Calculated properties

1. tetragonal Ba5Mg (P4/mmm): LDA (remark: doubtful: it includes the strain energy of another functional's geometry) energy relative to the C2/m structure 4.10 meV/atom
2. cubic NbAs2 (Pa-3): MS2 (remark: doubtful: it includes the strain energy of another functional's geometry) energy relative to the C2/m structure 791.5 meV/atom
3. PdSnSe4 (P21/c): r²SCAN (remark: doubtful: it includes the strain energy of another functional's geometry) energy relative to the C2/m structure 154.4 meV/atom
4. cubic SbSe2 (Pa-3): revTPSS (remark: doubtful: it includes the strain energy of another functional's geometry) energy relative to the C2/m structure 227.2 meV/atom
5. monoclinic Cu2Te (P21/c): PET-MAD-S 1.6 (machine-learned potential) (remark: doubtful: it includes the strain energy of another functional's geometry) energy relative to the C2/m structure 83.01 meV/atom
6. CoGe (P63/mmc), started as P63/mmc: PET-OMat-S (machine-learned potential) energy relative to the C2/m structure 49.05 meV/atom
7. CdI2-type SiS2 (P-3m1): r²SCAN+rVV10 (remark: doubtful: it includes the strain energy of another functional's geometry) energy relative to the C2/m structure -132.3 meV/atom
8. tetragonal Zr2PdSi2 (P4/mbm): PBEsol energy relative to the C2/m structure 19.91 meV/atom
9. orthorhombic Ti5Ir (Cmmm): HSE12+SOC (remark: doubtful: it includes the strain energy of another functional's geometry) energy relative to the C2/m structure 18.26 meV/atom
10. lonsdaleite (C): SCC-DFTB (tight binding) energy relative to the C2/m structure -265.0 meV/atom
11. hexagonal CuS (P63mc): HSE06 (remark: doubtful: it includes the strain energy of another functional's geometry) energy relative to the C2/m structure 39.18 meV/atom
12. rhombohedral Cs3RhF6 (R-3): TM (remark: doubtful: it includes the strain energy of another functional's geometry) energy relative to the C2/m structure 0.51 meV/atom
13. tetragonal NiGe2 (I4/mmm): vdW-DF-cx (remark: doubtful: it includes the strain energy of another functional's geometry) energy relative to the C2/m structure 287.7 meV/atom